Simulation summary

When the reaction cyclo[C(CHC)CCHCHCH]* + O* → cyclo[C(CHC)CCCHCH]* + OH* on Ru(0001) is calculated with optB88-vdW//rev-vdW-DF2 (remark: the same calculation in rev-vdW-DF2 missed its lab check), the activation barrier from the separately adsorbed reactants is 1.73 eV.

When the reaction CHCCH* + O* → CHCC* + OH* on Mo(111) is calculated with rev-vdW-DF2 (remark: this method missed its lab check), the activation barrier from the separately adsorbed reactants is 1.27 eV.